Simulation summary

crystal & system & theory & remark & result \\
\hline
amorphous SiO₂ with 4.1 OH per 100 Å² of surface & reaction O-[C3H9Si]* + AlMe2(OiPr) → O-AlMe(OiPr)* + [C3H9Si]Me (AlMe2(OiPr) = isopropoxodimethylaluminium) at a full inhibitor layer of (dimethylamino)trimethylsilane (bound by SiMe3(NMe2) + H* → SiC3H9* + C2H7N; 2.8 per nm²), 1.45 nm² cell & ωB97M-V//r2SCAN+rVV10 & not checked against measurements; one patch of a glass that a learned potential made; the slab has a lower form & apparent activation energy relative to the separated reactants 0.86 eV; activation energy from the adsorbed state 1.60 eV; reaction energy before product desorption, relative to the separated reactants -1.04 eV; reaction energy to the fully separated products, referenced to the separated reactants -0.49 eV \\
OH/NH-covered β-Si₃N₄(0001), with 6.0 OH nm⁻² and 6.0 NH nm⁻² & reaction O-[C4H12NSi]* + Ru(EtCp)2 → O-Ru(EtCp)* + [C4H12NSi]EtCp (Ru(EtCp)2 = bis(ethylcyclopentadienyl)ruthenium) at a full inhibitor layer of bis(dimethylamino)dimethylsilane (bound by SiMe2(NMe2)2 + H* → SiC4H12N* + C2H7N; 2.0 per nm²), less one molecule per cell,, 1.50 nm² cell & HSE06-D3(BJ)//r2SCAN+rVV10 & not checked against measurements; from a constrained structure, not a true saddle; the slab has a lower form & apparent activation energy relative to the separated reactants 5.15 eV; activation energy from the adsorbed state 6.36 eV \\